Calculated properties

r2SCAN+rVV10//rev-vdW-DF2 gives the surface reaction CH₃C(CH₂)CH₃(ads) + O(ads) → CH₃C(CH₂)CH₂(ads) + OH(ads) on Mo(111) (remark: not checked against measurements) a reaction energy at infinite separation of the adsorbed species of 0.18 eV.
RPBE//rev-vdW-DF2 predicts that the reaction Rh(C2H4)2(acac)* → Rh(CH3C(O)CHC(CH2)O)(C2H4)2* + H* on Rh(111) (acac: acetylacetonate) (remark: this method puts whole depositions too far uphill) has a reaction energy at infinite separation of the adsorbed species of -0.20 eV.
rev-vdW-DF2 predicts that Ru(CH₂CHCHCH₂)* → Ru(CH₂CHCHCH)* + H* on Ru(0001) precovered with 11.8 O/nm² (slab area 1.02 × 10⁻¹⁴ cm² per cell) (remark: this method puts whole depositions too far uphill) has a reaction energy at infinite separation of the adsorbed species of 0.83 eV.
ωB97M-V//r2SCAN+rVV10 predicts that the reaction O-H* + Hf(MeCp)2Me(OMe) → O-Hf(MeCp)2(OMe)* + CH4 (Hf(MeCp)2Me(OMe) = methoxo(methyl)bis(methylcyclopentadienyl)hafnium) at a full inhibitor layer of acetic acid (bound by AcOH + OH* → C2H3O2* + H2O; 6.7 per nm²), less one molecule per cell, on amorphous HfO2 with 6.7 OH per nm² (1.19 nm² cell) (remark: not checked against measurements; a surface atom is drawn up, over an unknown barrier; one patch of a glass that a learned potential made) has an energy of the adsorbed products relative to the separated reactants of -1.62 eV and a ΔE, separated reactants → separated products of -1.41 eV.
rev-vdW-DF2//r2SCAN+rVV10 gives the reaction O-H* + Ru(dmpd)2 → O-Ru(dmpd)* + Hdmpd (Ru(dmpd)2 = bis(2,4-dimethylpentadienyl)ruthenium) at a full inhibitor layer of acetic acid (bound by AcOH + OH* → C2H3O2* + H2O; 3.4 per nm²), less one molecule per cell, on a-SiO₂ (4.1 OH/nm²) (1.45 nm² of surface per supercell) (remark: not checked against measurements; one patch of a glass that a learned potential made; the separated products may be too high; the slab has a lower form) a ΔE, separated reactants → separated products of 0.72 eV.
r2SCAN+rVV10//rev-vdW-DF2 predicts that the loss of one H atom from adsorbed CH₂CHC to the Ir(211) surface, leaving CH₂CC* and H* (remark: not checked against measurements) has a reaction energy at infinite separation of the adsorbed species of -0.50 eV.
rev-vdW-DF2//r2SCAN+rVV10 predicts that the etch step (*N)3Si(OH) + H2O(g) → (*N)2Si(OH)2 + *NH (H2O breaking the Si-N back bond, with a neighbouring group of the surface as the proton's relay) on amorphous Si3N4 with 4.3 NH2 and 4.3 NH per nm² (at the Si that starts bonded to O at 1.65, N at 1.74, N at 1.75 and N at 1.77 Å, whose 1.75 Å bond breaks, 1.16 nm² cell) (remark: not checked against measurements; its edge-sharing tetrahedra may be unusually reactive; one patch of a glass that a learned potential made; one site of one small amorphous model; the surface is metastable, as it has a lower form) has an energy change on forming the product from the separated reactants of -0.56 eV.
rev-vdW-DF2 gives the reaction Ta(N(CH3)2)3(NH)* → Ta(N(CH3)2)3N* + H* on N-terminated ε-TaN(10-11) (remark: this method puts whole depositions too far uphill) a reaction energy at infinite separation of the adsorbed species of -0.68 eV.
r2SCAN+rVV10 gives the reaction [C6H6N]* + MoCl5 → Cl* + [C6H6N]MoCl4 at a full inhibitor layer of aniline (bound by aniline → C6H6N* + ½ H2; 4.5 per nm²) on clean (100) surface of TiN (1.78 nm² of surface per supercell) (remark: not checked against measurements; other bonds change too) a ΔE, separated reactants → separated products of -0.45 eV.
HSE06-D3(BJ)//r2SCAN+rVV10 gives the reaction N-H* + AlMe2(OiPr) → N-AlMe(OiPr)* + CH4 (first ligand exchange) on AlN(101̄0) with full NH₂ coverage of the surface Al sites and full H coverage of the surface N sites (one per site) (slab model with a 0.93 nm² lateral cell) (remark: not checked against measurements; other bonds change too) an energy of reaction between isolated reactants and isolated products of -2.53 eV, an energy of reaction from isolated reactants to adsorbed products, before any product desorbs of -2.76 eV and a desorption energy E_des (gaseous product) of 0.23 eV.
optB88-vdW//rev-vdW-DF2 predicts that surface decomposition of HCO* to CH* + O* on the Si termination of Mo₃Si(110) (remark: not checked against measurements) has a reaction energy at infinite separation of the adsorbed species of -0.88 eV.